[HSE06 ΔSCF on r²SCAN+rVV10 geometries] hydroxylated monoclinic HfO2(001) surface (7.6 bridging OH/nm²), N atom (bonded to 2 C and Hf; one of 2 alike) of intact adsorbed Hf(NMe2)4, areal coverage of 0.95 per square nanometer (remark: not checked against measurements; at best metastable, as a reacted form is lower): core-level N 1s binding-energy shift (relative to N bonded to 2 C and Hf in gaseous Hf(NMe2)4) = -0.28 eV
[PBEsol ΔSCF on r²SCAN geometries] wurtzite gallium(III) nitride (P6_3mc), Pb_{Ga} center, charge +1, atom: N with 3 Ga at 1.96 Å and 1 Pb at 2.14 Å, 2.1 Å from the defect (remark: such values missed their lab check): core-level N 1s binding-energy shift (relative to the perfect crystal) = 0.59 eV